Calculated properties

* L10 GaMn: r²SCAN bulk modulus K 100 GPa
* Nb31CrGe15B [Cm]: r²SCAN bulk modulus K 190 GPa
* GaMg3AgTe5 [C222_1]: r²SCAN+rVV10 bulk modulus K 42 GPa
* Ra3Ge2Si2Se [I4cm]: r²SCAN+rVV10 bulk modulus K 36 GPa